DFT results

At the HSE06 level, Cu on Ga's site with added H near the interface of amorphous SiO2 on amorphous InGaZnO4 (2.8 Å into the amorphous InGaZnO4 from interface 1) (remark: one site in one model; this method missed its lab check) shows an isotropic Cu-63 hyperfine coupling of the atom with the most spin (charge state 0) of -14.8 MHz.
At the r²SCAN level, an N atom (bonded to 3 Ti at 2.07 to 2.24 Å and 2 Hf at 2.09 to 2.23 Å; 0.0 Å from the defect's centre; 1.5 Å outside the electrode's outer plane that the polarization points towards) at an O vacancy (1.5 Å outside the electrode's outer plane that the polarization points towards) in a stack of TiN(111)/Hf0.5Zr0.5O2 (orthorhombic)/TiN(111) + 5.6 O/nm² (remark: one small model of the interface; the oxide has a head-to-head domain wall; includes a wider rearrangement of the stack; atoms move off their sites) shows a Bader charge of N (ground state) of -1.85 e.
According to rev-vdW-DF2, the reaction Al(CH3)2Cl* → Al(CH3)Cl* + CH3* on Al/Co-terminated CoAl(110) precovered with 6.6 Cl per nm² (0.91 nm² cell) (remark: this method missed its lab check on clean surfaces' barriers; the program warned about an electronic state; the layer rearranges into a higher form than its reference, and a lower one may exist; any barrier to entering the layer is left out) has an energy of the transition state relative to the gas-phase reactant of -0.02 eV.
At the ωB97M-V//r2SCAN+rVV10 level, the reaction O-H* + SiCl4 → O-SiCl3* + HCl (first ligand exchange) on Ge(100)-(2×1), OH + H on every dimer, non-alternating (all OH on the same side of the dimer row) (1.28 nm² cell) (remark: r2SCAN+rVV10 missed its lab check on barriers) shows an activation barrier (from the adsorbed state) of 0.32 eV, a transition-state energy (relative to the separated reactants) of -0.27 eV, a reverse barrier (from the adsorbed products) of 0.81 eV and an overall barrier (largest rise from any state to a later one, desorption included) of 0.37 eV.
According to GGA-PBEsol, an SnS-type monolayer of SnGeSeTe (Ge and Te above, Sn and Se below) (relaxed from a polar start) (remark: not checked against measurements) has an effective charge of a metal atom over its polar displacement of 6.7 e.
According to RPBE//rev-vdW-DF2, SiIOCH(CH2N(CH3)2)(CH3)(ads) → dmap(ads) + SiI(ads) on NiSi(010) with Ni/Si termination (axes b < a < c) (dmap: 1-dimethylamino-2-propoxide) (remark: not checked against measurements) has a reaction energy (each species adsorbed separately) of -0.54 eV.
At the LAK with a full core hole on r2SCAN geometries level, an O atom (neighbours In at 2.14 Å (which has 6 O), In at 2.15 Å (7 O), In at 2.19 Å (6 O), In at 2.26 Å (5 O)) in amorphous InZnO_x (In/Zn = 5/1) (defect-free, quenched sample 6, 1 eV broadening, energy scale calibrated to ZnO's measured peak) (remark: such values missed their lab check; a learned potential made the glass) shows an onset of the O K-edge absorption (where the cross-section reaches 0.25 Mb) of 531.80 eV, a centroid of the O K-edge absorption (over 528 to 548 eV) of 538.22 eV, a peak energy of the O K-edge absorption (1st of 2 peaks) of 533.3 eV and a peak energy of the O K-edge absorption (2nd of 2 peaks) of 537.3 eV.
At the LDA level, BP on MoSSe in AbA Ca stacking, MoSSe ordered Se-Mo-S from the bottom (sites lettered from the bottom, anions in capitals, strained to a common lattice) (remark: not checked against measurements) shows a valence band maximum relative to the vacuum above of -5.356 eV and a conduction band minimum relative to the vacuum above of -4.499 eV.
According to r²SCAN, Ni3Si [Pm-3m] (L12 structure, in shear on (111) along [11-2], other stresses relaxed) (remark: past the first instability in r2SCAN) has a strain normal to the plane (at 7% shear strain) of 0.3 %, a strain normal to the plane (at 10.5% shear strain) of 0.7 %, a strain normal to the plane (at 14% shear strain) of 1.1 %, a strain normal to the plane (at 14.9% shear strain) of 1.2 %, a strain normal to the plane (at 15.8% shear strain) of 1.3 % and a strain normal to the plane (at 17.5% shear strain) of 1.6 %.
According to r2SCAN with semicore states, a Ga atom (bonded to 5 O at 1.88 to 2.02 Å) in a-In–Ga–Zn–O with cation ratio In:Ga:Zn = 1:1:2 (defect-free, quenched sample 7) (remark: such values missed their lab check; a learned potential made the glass) has a quadrupole coupling C_Q of ⁷¹Ga of 21.7 MHz.
According to PBEsol ΔSCF on r2SCAN+rVV10 geometries, a C atom (bonded to 3 H and N; one of 8 alike) of intact adsorbed Zr(NMe2)4 on clean α-Al2O3(0001) (coverage 0.73 per nm²) (remark: not checked against measurements) has a core-level C 1s binding-energy shift (relative to C bonded to 3 H and N in gaseous Zr(NMe2)4, a mean over 8 such atoms) of -0.22 eV.
According to PBE0-D3(BJ)//ωB97X-D3(BJ), the gas-phase DEA channel ScCl3(thf) + e⁻ → ScCl3⁻ + THF (thf: tetrahydrofuran) (remark: not checked against measurements) has a thermochemical threshold energy at 0 K of -0.24 eV.
According to r²SCAN, a Ga vacancy near the interface of SiO2 on the polar faces of Al0.25Ga0.75N (3.9 Å into the Al0.25Ga0.75N from interface 2, the N face, (000-1), of Al0.25Ga0.75N against SiO2, at a site bonded to 4 N) (remark: one site in one model; shallow levels aren't counted; the defect moves or rebonds away from this site) has a stable charge with the Fermi level at the VBM of Al0.25Ga0.75N of 3 e and a stable charge with the Fermi level at the CBM of Al0.25Ga0.75N of -3 e.
According to r2SCAN ΔSCF, C on Si's site next to Cl on C's site in 4H-SiC [P63mc] (4H polytype, charge +3, on the Si site with 4 C at 1.88 to 1.89 Å and the C site with 4 Si at 1.88 to 1.90 Å, atom: Si with 3 C at 1.82 Å and 1 Cl at 2.22 Å, 2.2 Å from the defect) (remark: such values missed their lab check; the frozen core may make Si's shifts 10 to 20% too large) has a core-level Si 2p binding-energy shift (relative to the same site in the perfect crystal) of 1.95 eV, a core-level Si 2p binding-energy shift (relative to the mean over Si's sites in the perfect crystal) of 1.93 eV, an initial-state part of the Si 2p shift (relative to the same site in the perfect crystal) of 1.93 eV and a final-state (screening) part of the Si 2p shift (relative to the same site in the perfect crystal) of 0.02 eV.
At the r²SCAN level, the (110) facet of boron nitride (BN) [F-43m, no. 216] (19.1 Å slab, cut between atomic planes 1.28 Å apart, with B and N outermost on both sides, reconstructed in a cell of 2.55 × 7.22 Å, for the B atom 0.09 Å below the outermost atom) shows a Bader charge of 2.27 e and a shortest B-N distance of 1.456 Å.
According to LAK on r2SCAN+rVV10 geometries, HfS2 (P-3m1) with Br on 2.08% of the S sites (6.2×10²⁰ cm⁻³) (bulk layered crystal, periodic array of neutral dopants, at the undoped r2SCAN+rVV10 lattice, no spin-orbit coupling) (remark: the same calculation in HSE06 missed its lab check) has an optical effective mass (undoped host with as many electrons in rigid bands) of 0.730 m_e and a unscreened plasma energy (undoped host with as many electrons in rigid bands) of 1.08 eV.